First-principles data

DFT-PBE predicts that Ga2B2N3P (space group Cm) (on the lattice of Al2B2N3P) has an average nearest-neighbor distance of 1.692 angstrom and a mean first-shell distance at the Ga site of 1.928 angstrom. DFT-PBEsol predicts that tetragonal rubidium potassium lead iodide (RbKPb2I6) (space group #123) has a theoretical density of 4.425 g/cm³, an average nearest-neighbor distance of 3.380 angstrom, a lattice parameter along the a axis of 6.249 angstrom, a lattice parameter c of 12.50 angstrom and a mean distance between the rubidium site and the 12 closest atoms of 4.433 angstrom. MACE-MPA-0+D3(BJ) (machine-learned potential) predicts that rhombohedral cadmium zinc scandium oxide (CdZn2Sc2O6) (space group #160) has an E_f of -2.41 eV/atom. GFN1-xTB (tight binding) predicts that monoclinic GeSi5 (space group #8) (-1.2% biaxial strain in the (001) plane) has a calculated direct gap Eg,dir of 0.387 eV. DFT-PBE predicts that rhombohedral magnesium cadmium tin oxide (MgCdSn2O6) (space group #146) (+3% biaxial strain in the (0001) plane) has a cell volume per atom of 13.0 Å3/atom. PET-OMat-S (machine-learned potential) gives monoclinic nickel tin silicide (Ni3Sn3Si) (space group #8) a Hill shear modulus of 43.09 GPa, a Young's modulus (Voigt–Reuss–Hill average) of 113.8 GPa, a Hill-averaged Poisson ratio of 0.320, a longitudinal sound speed in the polycrystalline material of 4.538 km/s, a shear sound speed (polycrystalline) of 2.334 km/s and a θD from the mean sound velocity of 303.8 K. rev-vdW-DF2 gives rhombohedral scandium aluminum nitride (ScAlN2) (space group #166) a lowest zone-center optical phonon frequency (negative if imaginary) of 214.6 cm-1. SevenNet-0 (machine-learned potential) predicts that Bi2CrNiO6 (space group P4mm) (remark: without LO-TO splitting) has a highest-frequency Γ mode without LO–TO splitting of 705 cm-1.